Computed values

[revTPSS] Sr3AlO [Pm-3m], neutral H interstitial, 40-atom cell, from the pure elements (remark: doubtful: it includes the strain energy of another functional's geometry): formation energy E_f = -0.69 eV
[PBEsol] TaRhP [P31m], Cᵢ⁰, 27-atom host supercell, chemical potentials taken from the elemental phases: formation energy E_f = 1.90 eV
[r²SCAN+D3(BJ)] W3MoC2 [P2/m], neutral C vacancy (site 3 of 4), 36-atom cell, from the pure elements: formation energy E_f = 0.73 eV
[optB86b-vdW] YbMgSn [P31m], V_{Yb}⁰, 27-atom host supercell, chemical potentials taken from the elemental phases (remark: doubtful: it includes the strain energy of another functional's geometry): formation energy E_f = 2.75 eV
[r²SCAN+D3(BJ)-ATM] ScHf₂Ga₉ [P4/mmm], Ga_{Sc}⁰, 48-atom host supercell, chemical potentials taken from the elemental phases: formation energy E_f = 3.53 eV
[HSE06] Hf₄GaSnN₂ [P6̄m2], Hf_{Ga}⁰, 32-atom host supercell, chemical potentials taken from the elemental phases (remark: doubtful: it includes the strain energy of another functional's geometry): formation energy E_f = 1.63 eV
[mBEEF] TiCoSi [P4/nmm], neutral Ti-on-Si antisite, 24-atom cell, from the pure elements: formation energy E_f = 2.92 eV
[r²SCAN+SOC] Nb₂CSe₂ [P3̄m1], Nbᵢ⁰, 35-atom host supercell, chemical potentials taken from the elemental phases (remark: doubtful: it includes the strain energy of another functional's geometry): formation energy E_f = 1.30 eV
[SevenNet-0+D3(BJ) (machine-learned potential)] NaHgBiF₆ [P3], Hᵢ⁰, 27-atom host supercell, chemical potentials taken from the elemental phases: formation energy E_f = -0.79 eV
[PBEsol] Ba₆Ga₅O [R3̄c], V_{Ba}⁰, 24-atom host supercell, chemical potentials taken from the elemental phases: formation energy E_f = 1.33 eV
[r²SCAN+SOC] Cd₃Hg₄ZnS₈ [Pm], V_{S}⁰ (site 4 of 8), 32-atom host supercell, chemical potentials taken from the elemental phases (remark: doubtful: it includes the strain energy of another functional's geometry): formation energy E_f = 1.71 eV
[rVV10] L21 NbCo₂Al, Al_{Nb}⁰, 32-atom host supercell, chemical potentials taken from the elemental phases (remark: doubtful: it includes the strain energy of another functional's geometry): formation energy E_f = -0.66 eV
[SevenNet-l3i5 (machine-learned potential)] Lu6RuO12 [R-3], neutral F interstitial, 38-atom cell, from the pure elements: formation energy E_f = -1.40 eV
[PBEsol] Cu₅Sn [F4̄3m], V_{Cu}⁰ (16-fold site), Cu-rich environment, 24 atoms per supercell: formation energy E_f = 0.57 eV
[TPSS] Cd₄Hg₂S₃Te₃ [P1], Te_{Cd}⁰ (site 2 of 4), 24-atom host supercell, chemical potentials taken from the elemental phases (remark: doubtful: it includes the strain energy of another functional's geometry): formation energy E_f = 2.41 eV
[PBEsol] Lu₄Ru₇Ge₆ [Im3̄m], V_{Lu}⁰, 34-atom host supercell, chemical potentials taken from the elemental phases: formation energy E_f = 4.50 eV
[r2SCAN] Be₂CdZn₂Se₅ [R3m], Beᵢ⁰, 40-atom host supercell, chemical potentials taken from the elemental phases: formation energy E_f = 2.38 eV
[LDA] Si₆Ge₅Sn [Pm], Liᵢ⁰, 24-atom host supercell, chemical potentials taken from the elemental phases (remark: doubtful: it includes the strain energy of another functional's geometry): formation energy E_f = -0.09 eV
[PBEsol] Ti₄CuGaN₂ [P6̄m2], V_{Ti}⁰ (site 1 of 2), 32-atom host supercell, chemical potentials taken from the elemental phases: formation energy E_f = 3.82 eV
[HSE06] Cr₄GeSe₈ [F4̄3m], Seᵢ⁰, 26-atom host supercell, chemical potentials taken from the elemental phases (remark: doubtful: it includes the strain energy of another functional's geometry): formation energy E_f = 2.14 eV
[HSE06] Rh₇Ni [Fm3̄m], V_{Rh}⁰ (next to 2 Ni and 10 Rh), Ni-rich environment, 32 atoms per supercell (remark: doubtful: it includes the strain energy of another functional's geometry): formation energy E_f = 1.66 eV
[r²SCAN+rVV10] Sn₂Si₄C₃Ge₃ [Pm], V_{Si}⁰ (site 3 of 4), 24-atom host supercell, chemical potentials taken from the elemental phases: formation energy E_f = 0.02 eV
[HSE06] Ta₄IrC₂ [Cmcm], V_{Ta}⁰ (4-fold site), 42-atom host supercell, chemical potentials taken from the elemental phases (remark: doubtful: it includes the strain energy of another functional's geometry): formation energy E_f = 5.24 eV
[rVV10] Zr₆RhSn [Pm3̄], V_{Rh}⁰, 32-atom host supercell, chemical potentials taken from the elemental phases (remark: doubtful: it includes the strain energy of another functional's geometry): formation energy E_f = 3.86 eV
[r²SCAN+rVV10] InAlS₂ [Pnma], V_{S}⁰ (3-fold site), 32-atom host supercell, chemical potentials taken from the elemental phases: formation energy E_f = 4.15 eV
[PBEsol] Sc₃Zn₂Ga [P4/mmm], Hᵢ⁰, 24-atom host supercell, chemical potentials taken from the elemental phases: formation energy E_f = -0.35 eV
[r²SCAN+rVV10] Y₃Fe₂Co₆Ni [C2/m], Y_{Co}⁰, 36-atom host supercell, chemical potentials taken from the elemental phases (remark: doubtful: it includes the strain energy of another functional's geometry): formation energy E_f = 2.19 eV
[LDA] TiPd5Si [P4/mmm], neutral Pd vacancy (11-fold site), 28-atom cell, from the pure elements (remark: doubtful: it includes the strain energy of another functional's geometry): formation energy E_f = 2.52 eV
[r²SCAN+SOC] LaScPd₆ [P4/mmm], V_{Pd}⁰ (next to 8 Pd and 4 Sc), 32-atom host supercell, chemical potentials taken from the elemental phases: formation energy E_f = 1.88 eV
[MACE-MPA-0 (machine-learned potential)] Pt₂CuAl [I4/mmm], V_{Cu}⁰, 32-atom host supercell, chemical potentials taken from the elemental phases: formation energy E_f = 0.71 eV
[r2SCAN] TiNi4Cu [F-43m], neutral Cu vacancy, 24-atom cell, from the pure elements: formation energy E_f = 1.94 eV
[PBEsol] HfRuPtSi₂ [I4̄m2], Pt_{Ru}⁰, 45-atom host supercell, chemical potentials taken from the elemental phases: formation energy E_f = 0.10 eV